Within DD-PBE0 on HSE06 geometries, the Ag_Si defect in diamond cubic Si (Fd-3m, no. 227) (charge -1, spin 1, about C3v symmetry, nucleus: Si with 4 Si at 2.35 to 2.36 Å, 6.02 Å from the atom with the most spin, mean of 3 alike) (remark: the ground state is unsure; the isotropic part lacks core polarization) is found to have an isotropic HFCC of ²⁹Si of -7.35 MHz and a ²⁹Si dipolar hyperfine coupling T (A∥ = a_iso + 2T) of -1.40 MHz.

Within ωB97M-V/SMD//B3LYP-D4, the aqueous cleavage of the Si-H bond of Si(OSiH3)3-H (a cluster model of silicon's native oxide) by OH⁻ with N(CH3)4⁺ (extra explicit H2O: 3, etchant: 1 mol/L, preassociated, mechanism: associative) (remark: this method missed its lab check) is found to have an electronic energy change on forming the reactant complex from the isolated reactants of -28.9 kJ mol⁻¹, a TS1 electronic energy relative to the free reactants (Si-O bond forms) of -29.2 kJ mol⁻¹, a ΔE_el (separated reactants → INT1 adduct) of -87.1 kJ mol⁻¹, an electronic energy of TS2 (Si-H bond cleavage) relative to the separated reactants of -19.0 kJ mol⁻¹, an E_el(INT2, bond cleaved, new group on the center) − E_el(separated reactants) of -51.2 kJ mol⁻¹ and an electronic energy of TS3 (H transfer) relative to the separated reactants of -31.4 kJ mol⁻¹.